low-cristobalite SiO2(101) (single-silanol coverage: 4.9 nm⁻²), band of the antisymmetric deformation of CH3 bonded to C (mixed with the scissor of CH2 bonded to C and N; 13 modes per cell) at the reacting site after the step O-H* + Hf(NEt2)4 → O-Hf(NEt2)3* + HNEt2, cell area 1.6 nm² | rev-vdW-DF2 (remark: not checked against measurements; the product may have lower forms) | infrared intensity I⊥ (per cell, field perpendicular to the surface plane): 12 km/mol